Computed values

crystal & space group & theory & result \\
\hline
Nb2O6Sc & P21/c & r2SCAN & formation energy -3.13 eV/atom \\
AgAl3As2Te2 & P-4m2 & r2SCAN+rVV10 & magnetic moment 0.00 μ_B/atom \\
MoN6Sc5 & P-1 & r2SCAN & shear elastic modulus 172 GPa; Young's modulus (Y) 410 GPa \\
Tb3GaO6 & Cmc21 & r2SCANh & density 7.98 g cm⁻³; formation energy with respect to competing phases -6 meV per atom \\